Calculated properties

Task: estimate the DFT (r2SCAN) result for an extra Nb atom in amorphous Ru50Zr50 (relaxed from the largest voids, mean over sites) (remark: a learned potential made the glass).
Answer: q_Bader(Nb) at the lowest-barrier saddle point 0.27 e, Bader volume of Nb at the saddle point of the lowest-barrier hop 18.9 Å³, on-site magnetic moment of niobium at the saddle point of the lowest-activation-energy hop 0 μ_B and d_NN(Nb) at the saddle point of the lowest-barrier hop 2.40 Å

Q: What does DFT (r2SCAN) give for an extra Nb atom in amorphous Ni55W45 (relaxed from the largest voids, mean over sites) (remark: a learned potential made the glass)?
A: The QTAIM charge of Nb at the equilibrium position is 1.04 e, the Bader atomic volume of Nb in the relaxed resting position is 13.2 Å³, the μ(Nb) at the equilibrium site is 0 μ_B and the minimum interatomic distance to Nb at its resting site is 2.45 Å.

Q: What does DFT (r2SCAN) give for Nb migration by the vacancy mechanism in Ti3SiC2 (space group P63/mmc) (on Si's site, paired with a vacancy of Si)?
A: The Bader atomic charge of niobium in the transition-state configuration is -0.43 e, the local magnetic moment on Nb in the transition state is 0 μ_B, the defect relaxation volume in the saddle-point configuration is 4.8 Å³, the shortest Nb–Ti separation in the transition-state geometry is 2.47 Å and the shortest Nb–Si separation in the transition-state geometry is 2.59 Å.